Calculated properties

- CsRbLi4BiSb (Pmm2): vdW-DF2 atomic volume 33.3 Å³/atom
- Cd6S5Te (P3m1): PET-OMat-S (machine-learned potential) lowest ω_opt(Γ) (< 0 if imaginary) 22.19 cm-1, average lattice thermal conductivity at 300 K 4.052 W/(m·K), κ_L (⊥ c, 300 K) 4.513 W/(m·K), phonon thermal conductivity along the c-axis at 300 K 3.131 W/(m·K), mean phonon thermal conductivity κ_ph at 300 K, excluding phonon-isotope scattering 4.151 W/(m·K)
- ordered Zr0.5Ti0.5Se2 (P2/m): HSE06+D3(BJ) lowest ω_opt(Γ) (< 0 if imaginary) 38.56 cm-1
- Pt7In (Fm-3m): revTPSS atomic volume 15.4 Å³/atom